Calculated properties

formula; system; method; remark; result
carbon on the oxygen site with added hydrogen near the interface of a-SiO2 on a-InGaZnO4; 1.7 Å into the amorphous InGaZnO4 from interface 1; hybrid DFT (HSE06); one site in one model; net spin moment (charge state +5) 0.00 μB
Si dangling-bond site (neighbours: two C, one O) near the SiO2-on-3C-SiC(001) interface; 0.8 Å into the 3C-SiC from interface 2; hybrid DFT (HSE06); one site in one model; "net spin moment (charge state 0) 1 μB; length of the Si atom's shortest bond, to O (charge state 0) 1.655 Å; intrinsic atomic orbital (IAO) charge of the Si atom (charge state 0) 1.01 e; largest Hirshfeld spin of one atom, on Si (charge state 0) 0.54 μB"